Simulation summary

When Ba6Al2O8(O2) (#87) (temperature: 300) is calculated with PET-MAD, anharmonic (SCPH), on a structure that the potential relaxed and DFT didn't, the static ω_min in the supercell (SCPH, ML potential, T = 300 K) is 27 cm^-1, the lowest static phonon frequency among unit-cell-doubling modes at 300 K from SCPH using a machine-learning interatomic potential is 34 cm^-1, the lattice anharmonicity σ for thermal plus zero-point displacements at 300 K by SCPH with a machine-learning force field is 0.24, the vibrational free energy F_vib at T = 300 K (SCPH, ML potential) is 11.4 meV atom⁻¹, the lowest temperature of dynamical stability from SCPH with an MLIP is 0.0 K and the σ^A (300 K, SCPH, MLIP, no zero-point motion) is 0.23.